Calculated properties

| Crystal | Space group | Method | E_form [eV per atom] | expt. |
|---|---|---|---|---|
| NbOBrCl | C2, No. 5 | r2SCAN+rVV10 | -1.95 | - |
| barium cyanamide (BaCN2) | R-3m, No. 166 | HSE06 | -0.83 | BaCN2 (phase not stated): formation enthalpy -63.6 kcal/mol (298 K) |
| LaAgO2 | P21/c | r²SCAN | -2.35 | - |
| ZrCu2P2 | P-3m1 | r²SCAN | -0.78 | - |
| HgCd2 | I4/mmm, No. 139 | r²SCAN | 0.00 | - |
| Nb2CP MAX phase | - | r2SCAN+rVV10 | -0.91 | - |
| NaMnCrBr6 | P312, No. 149 | r2SCAN+U+rVV10 | -1.15 | - |
| BVO (BiVO4) | Pmn21, No. 31 | r²SCAN | -2.05 | - |
| CsRbP2S6 | Imm2 | HSE06 | -0.78 | - |
| BaB3C3 | P-62m, No. 189 | r²SCAN | -0.17 | - |
| Ba4(O2)Br6 | P63mc | r2SCAN+rVV10 | -2.47 | - |
| LiCo2AlO4 | Cmmm, No. 65 | r2SCAN+U | -2.12 | - |
| ordered Sc0.2In0.8N | Cmc21, No. 36 | r²SCAN | -0.45 | - |
| cesium germanium trichloride (CsGeCl3) | R3m, No. 160 | r²SCAN | -1.46 | - |
| lithium tetrafluoroborate (LiBF4) | I-4, No. 82 | r²SCAN | -3.16 | LiBF4 (P3121): formation enthalpy -1838.4 kJ/mol (298 K) |
| La3Al | Pm-3m | r²SCAN | -0.22 | - |
| YCo2BeSi | P4/mmm | r²SCAN | -0.43 | - |
| Zn2SbI | Pna21, No. 33 | r²SCAN | -0.28 | - |
| h-BN | P63/mmc | optB86b-vdW | -1.35 | formation enthalpy -252.5 kJ/mol (hexagonal, 298 K) |
| LaCuZn | P-6m2, No. 187 | r²SCAN | -0.28 | - |
| NaSiC2 | P-3m1 | r²SCAN | 0.34 | - |
| mercury gallium telluride (HgGa2Te4) | P-42c, No. 112 | r²SCAN | -0.36 | - |
| LiYCSe | C2/m | rev-vdW-DF2 | -1.12 | - |
| RaSr2Ca | P4/mmm, No. 123 | PBEsol | 0.04 | - |
| TiOCl | Pmmn | r²SCAN | -2.63 | formation enthalpy -184.2 kcal/mol (298 K) |
| K2NaH3 | P-3m1, No. 164 | r2SCAN+rVV10 | -0.28 | - |
| La3ZnCl3 | Pm-3m, No. 221 | r2SCAN+rVV10 | -1.77 | - |
| Dy2Pd3Ga5 | Ibam, No. 72 | r²SCAN | -0.82 | - |
| CuAu2NbS4 | P-42m, No. 111 | r²SCAN | -0.51 | - |
| NbNiB2 | Pnma, No. 62 | r²SCAN | -0.67 | - |
| CsHgSiTe3 | P-1 | r2SCAN+rVV10 | -0.53 | - |
| K2InBr3 | Immm, No. 71 | vdW-DF-cx | -1.40 | - |